tetragonal BeCdGe2As4 (space group I-4) by PET-OMat-S (machine-learned potential) → bulk elastic modulus 59 GPa
rhombohedral Cs2Rb2BeAsP (space group R3m), +2.25% biaxial strain in the (0001) plane by r²SCAN → out-of-plane strain ε⊥ for the (0001) orientation -0.933 %